Computed values

| Formula | Space group | System | Method | Remark | Result |
|---|---|---|---|---|---|
| gas-phase reaction of PtCl₂(CO)₂ with HI giving the oxidative-addition product PtHCl₂I(CO)₂ | - | - | ωB97X-D3(BJ) | - | entropy of activation at 298 K with respect to the free reactants (singlet channel, 1 bar standard state) -135.4 J/(mol K); ZPVE term in the enthalpy barrier for the singlet channel with respect to infinitely separated reactants -2.0 kJ mol⁻¹ |
| pristine Ru(0001) | - | (cyclopentadienyl)tris(dimethylamido)hafnium adsorbed on a full inhibitor layer of ethanethiol (bound by EtSH → C2H5S* + ½ H2; 6.3 per nm²), supercell area 1.57 nm², p_gas = 10 Pa | transition-state theory on r2SCAN+rVV10 | not checked against measurements; with estimated vibrations | log10(θ) at adsorption-desorption equilibrium for the intact molecule, 250 °C, reactions ignored -9.1 |
| gas-phase reaction NbF5(AsH3) → NbF5 + AsH3 | - | - | a collision-limit estimate on ωB97M-V//PBE0-D3(BJ) | not checked against measurements; at the collision or kT/h limit | common logarithm of an upper bound on the high-pressure-limit rate constant in s⁻¹ at 200 °C 13.0 |
| clean Si(111)-2×2 with adatoms | - | band of the Si-Si stretch of SiH2 bonded to C and Si (mixed with the motion of the slab's own bonds; one mode per cell) at the reacting site after the step SiH3CH3(g) → SiH2CH3* + H* (at an adatom and the nearest rest atom (bare Si and bare Si)), 1.5 nm² cell | GGA-PBEsol | not checked against measurements; the product may have lower forms | IR intensity per cell with the field normal to the surface 0.0 km/mol |
| amorphous indium gallium zinc oxide with an atomic ratio of In:Ga:Zn = 1:3:6 | - | Zn atom (bonded to 5 O at 1.87 to 2.23 Å), defect-free, melt-quenched sample 1 | HSE06 on r2SCAN geometries | such values missed their lab check; a learned potential made the glass | electric quadrupole interaction constant C_Q(⁶⁷Zn) -23.7 MHz |
| Cu self-diffusion along the Σ11 (332)[1-10] symmetric tilt grain boundary in fcc Cu | - | - | GGA-PBEsol | the same calculation in r2SCAN missed its lab check | activation energy for diffusion along [11̄0] (including any defect formation energy) 1.19 eV; activation energy for diffusion along [113̄] (including any defect formation energy) 1.51 eV; activation energy in the easiest direction minus the bulk value -0.88 eV |
| amorphous indium gallium zinc oxide with an atomic ratio of In:Ga:Zn = 3:1:2 | - | Zn atom (bonded to 4 O at 1.91 to 1.98 Å), defect-free, melt-quenched sample 7 | r²SCAN | such values missed their lab check; a learned potential made the glass | electric quadrupole interaction constant C_Q(⁶⁷Zn) 14.2 MHz; η (EFG) 0.43 |
| hydroxylated bixbyite In₂O₃(111) surface with 3.4 bridging OH/nm² | - | band of the bend of OH bonded to three In (the lower in wavenumber of 2 such; 3 modes per cell), simulation cell of 1.8 nm² | r2SCAN+rVV10 | such values missed their lab check in r2SCAN+rVV10 | harmonic freq. (intensity-weighted avg.) 581 cm-1; harmonic wavenumber after deuteration (H → D) 433 cm-1 |
| breakdown of SiI₂CH₂CHCH₂ already adsorbed on Ni/Si-terminated NiSi(111) into CH₂CHCH₂* and SiI₂* | - | - | optB88-vdW//rev-vdW-DF2 | not checked against measurements; the surface itself rearranges; a bond is so stretched that an adsorbate may be little more than its pieces | ΔrE for separately adsorbed species -0.41 eV |
| gaseous Pd(allyl)2 | - | name: bis(allyl)palladium | PBE0-D3(BJ)//ωB97X-D3(BJ) | not checked against measurements | IE_v 7.61 eV; ionization energy (adiabatic) 7.29 eV |
| InGaZnO₄ (amorphous, quench rate = 270 K/ps) | - | O atom (bonded to 3 In and 1 Ga; 2.82 Å from the defect) at an O vacancy (charge +2; the missing O was bonded to 1 In and 2 Zn; nearest metals Zn at 1.9 Å, Zn at 2.3 Å, In at 2.4 Å, Zn at 3.3 Å and In at 3.3 Å) | LAK on r2SCAN geometries | such values missed their lab check; a learned potential made the glass | nuclear quadrupole coupling constant C_Q of ¹⁷O -2.57 MHz |
| dissociation of adsorbed COOH into CO₂* and H* on Si-terminated t-MoSi₂(112) (tetragonal) | - | - | RPBE//rev-vdW-DF2 | - | activation energy from the adsorbed reactant 0.17 eV |
| the reaction Al(CH3CH(CH2)CH3)3* → Al(CH3CH(CH2)CH3)2* + CH3CH(CH2)CH3* on Al-terminated θ-CuAl2(001) precovered with 1.6 CH3CH(CH2)CH3 per nm² | - | 1.83 nm² cell | harmonic transition-state theory on rev-vdW-DF2 | this method missed its lab check on clean surfaces' barriers; counts from the reactant's rearranged layer; the top may be too high, as its layer is in a higher form than the reactant's; no saddle, as the path falls straight to the products; may be too fast, as any rise to the separated fragments isn't counted | decadic logarithm of the reactive sticking coefficient at 300 °C in the absence of blocking by the layer 0.0 |
| rock-salt MgO supercell with 2 of its 16 Mg atoms replaced by Be | - | one quasi-random cell, (111) film clamped to the lattice of VN, space group P1, pseudocubic axes a ≤ b ≤ c, single domain at 0 K and fixed strain | r2SCAN+rVV10 with PBEsol's Born charges and ε∞ | this method missed its lab check; r2SCAN+rVV10 misses the rise in permittivity seen in real (Be,Mg)O films | isotropic average of the static dielectric tensor 9.50; total (electronic + ionic) out-of-plane dielectric constant 9.23; static εr (E ∥ a) 9.20; static permittivity in the b direction 9.32; static k value in the c direction 9.97 |
| baddeleyite-type HfO₂ | - | Ni interstitial defect (Niᵢ), charge -1, spin 1/2, about C1 symmetry, nucleus: Ni with 3 O at 1.94 to 2.14 Å and 5 Hf at 2.56 to 2.71 Å, part of the defect and with the most spin | r2SCAN on HSE06 geometries | this charge is never the stable one | N↑ − N↓ in the atom's Voronoi cell 0.517 electrons |
| amorphous indium gallium zinc oxide with an atomic ratio of In:Ga:Zn = 1:4:1 | - | O atom (bonded to 3 Ga; to 1 In and 3 Ga without the defect; 2.81 Å from the defect) at an O vacancy holding one H (charge -1; as H on metal; the missing O was bonded to 1 In and 2 Ga; nearest metals Ga at 1.7 Å, In at 1.8 Å, Ga at 2.3 Å, Ga at 3.2 Å and Ga at 3.3 Å) | HSE06 on r2SCAN geometries | such values missed their lab check; a learned potential made the glass; metals trap two of the electrons, and in HSE06 such forms are almost never as stable as charge +1; the sign means little, as η is near 1 | nuclear quadrupole coupling constant C_Q of ¹⁷O -3.01 MHz |
| SiH₂CH₃* → CH₃* + SiH₂* on Mo(110) | - | - | r2SCAN+rVV10//rev-vdW-DF2 | the same calculation in rev-vdW-DF2 missed its lab check | activation energy from the adsorbed reactant 1.08 eV |
| Zr | P6₃/mmc | O diffusing interstitially, fast-diffusion direction, almost isotropic | r2SCAN + harmonic transition-state theory | this method missed its lab check on diffusivities | log10 of the diffusion coefficient in m²/s at 100 °C -33.6; log10 of the diffusion coefficient in m²/s at 400 °C -21.3; log10 of the diffusion coefficient in m²/s at 800 °C -15.7; effective activation energy of diffusivity, −kB d(ln D)/d(1/T), at 400 °C 2.03 eV; log₁₀ of the diffusivity prefactor in m²/s at 400 °C -6.1 |
| alpha-quartz SiO2 | P3221 | Se on O's site, net spin 2 μB at charge +2 and 1 μB at charge +1, in a metastable form at charge +1 | r²SCAN | the spin is unsure; such energies were too low in their lab check | vertical photoluminescence energy for electron capture at charge +2 4.76 eV; E_opt (vertical), hole photoionization to the valence band from charge +2 1.84 eV |
| β-Ga₂O₃:S (C2/m) with [S] = 1.6×10²¹ cm⁻³ (2.78% of the O sites) | - | periodic array of neutral dopants, site beside 3 Ga (1 of them tetrahedral), at the undoped r2SCAN lattice, no spin-orbit coupling | r²SCAN | not checked against measurements | impurity scattering potential for electrons (rms matrix element times cell volume) at q = 0.67 Å⁻¹ and 1.21 eV from the conduction band edge 15 eV Å³ |
| elementary step CH₃CC* + * → CH₂CC* + H* on RuAl(100) with Al termination | - | - | rev-vdW-DF2 | this method missed its lab check | activation energy from the adsorbed reactant 1.52 eV |
| zinc-blende AlAs | - | Ge atom occupying an Al lattice site (Ge_Al), each chemical potential set to the energy per atom of the pure element | rev-vdW-DF2 with HSE06 band edges | not checked against measurements | formation energy with the Fermi level at midgap 1.29 eV; preferred defect charge q with the electron chemical potential at mid-gap 1 e |
| Cu self-diffusion along the coincidence interface of Cu(111) with Ti(0001) | - | near-coincidence match 4:3, rotated through 30°, Ti layer strained in plane by -0.6% and -0.6% | GGA-PBEsol | the same calculation in r2SCAN missed its lab check; an idealized interface; metastable, as the host can rebuild around the defect | activation energy for diffusion along [1̄01] (including any defect formation energy) 1.47 eV; activation energy for diffusion along [12̄1] (including any defect formation energy) 1.47 eV |
| the gas-phase dissociative electron attachment e⁻ + AsOBr → AsBr + O⁻ | - | - | B2GP-PLYP-D3(BJ)//ωB97X-D3(BJ) | not checked against measurements | 0 K thermochemical threshold energy 3.76 eV |